DFT results

Calculations on interstitial Cu at the threading mixed (a+c) dislocation in ZnO (zinc oxide) in P63mc (Burgers vector b = 1/3⟨11-23⟩, ξ ∥ [0001], glide plane (1-100), most stable core structure found, defect spacing of 10.4 Å along the dislocation line) with r2SCAN yield a nearest-neighbour distance of Cu in the bulk, charge state +1 of 1.80 angstrom and a Löwdin charge of Cu in the bulk, charge state +1 of 0.62 e.
With r2SCAN, we obtain for Cu on Si's site at the C core of the basal 90° Shockley partial in SiC (silicon carbide) in P63mc (4H polytype, Burgers vector 1/3⟨1-100⟩, line along ⟨11-20⟩, glide plane (0001), core structure: glide set, with the single-period reconstruction, one defect per 12.3 Å of line) a nearest-neighbour distance of Cu in the bulk, charge state -1 of 1.99 angstrom, a Löwdin charge of Cu in the bulk, charge state -1 of 1.12 e and a Hirshfeld moment on the Cu atom in the bulk crystal (q = -1) of 0.62 Bohr magnetons.
With r2SCAN, we obtain for Cu on In's site at the In core of the 30° Shockley partial in InP (indium phosphide) in F-43m (Burgers vector 1/6⟨112⟩, line along ⟨110⟩, glide plane (111), core structure: glide set, with its core atoms paired along the line, one defect per 16.7 Å of line) a dNN(Cu) at the dislocation core, q = 0 of 2.23 angstrom, a Löwdin Q(Cu), core site, charge state 0 of 0.69 e, a distance from the dislocation core center to the most stable site, q = 0 of 0.8 angstrom and a ΔV/V (Voronoi) of its most favorable site in the clean core (q = 0) of 5.0 %.